First-principles data

TASK predicts that C on Si's site near the interface of nitrided SiO2 on the polar faces of 4H-SiC (5.8 Å deep on the 4H-SiC side of interface 1, nitrided SiO2/Si-face 4H-SiC(0001)) (remark: one site in one model; one charge is only metastable; the same calculation in HSE06 missed its lab check) has a thermodynamic transition level ε(+2/+1) relative to the 4H-SiC valence band maximum of -0.56 eV, a thermodynamic transition level ε(+1/0) relative to the 4H-SiC valence band maximum of -0.31 eV, a thermodynamic transition level ε(0/-1) relative to the 4H-SiC valence band maximum of 3.12 eV, a thermodynamic transition level ε(0/-2) relative to the 4H-SiC valence band maximum of 3.07 eV and a thermodynamic transition level ε(-1/-2) relative to the 4H-SiC valence band maximum of 3.02 eV.